First-principles data

Task: estimate the DFT (PBEsol) result for In2HfO5 [Cmcm, No. 63].
Answer: energy of formation -2.3 eV/atom

Q: What does r2SCAN meta-GGA give for LiCa2AlO4 [I-42m]?
A: The energy of formation is -2.9 eV/atom.

Q: What does DFT (PBEsol) give for NaZnCdAlSe3S [P1, No. 1]?
A: The energy of formation is -0.8 eV/atom.

Task: estimate the r2SCAN+rVV10 result for lanthanum lutetium oxide [P6_3/mmc, No. 194].
Answer: energy of formation -3.8 eV/atom

Q: What does BEEF-vdW give for Sn3Si2C3 [Fmm2]?
A: The energy of formation is 0.6 eV/atom.

Q: What does r2SCAN meta-GGA give for Hf5Zr3S4 [Cm, No. 8]?
A: The energy of formation is -1.2 eV/atom.

Q: What does DFT (PBEsol) give for HfNi2Si2 [I4/mmm]?
A: The energy of formation is -0.8 eV/atom.

Q: What does HSE06 hybrid DFT give for Zn5Ag [P4/mmm, No. 123] (remark: doubtful: it includes the strain energy of another functional's geometry)?
A: The energy of formation is 0.0 eV/atom.

Task: estimate the SCAN+rVV10 result for Cs2AcLaS3O [Pm, No. 6].
Answer: energy of formation -2.3 eV/atom

Q: What does rVV10 give for MgB2F8 [C2/m, No. 12]?
A: The energy of formation is -3.1 eV/atom.

Task: estimate the DFT-LDA result for TiRuAl6 [P4/mmm, No. 123] (remark: doubtful: it includes the strain energy of another functional's geometry).
Answer: energy of formation -0.4 eV/atom

Q: What does MACE-MPA-0 (machine-learned potential) give for BaRh2GeAs [I4mm]?
A: The energy of formation is -0.8 eV/atom.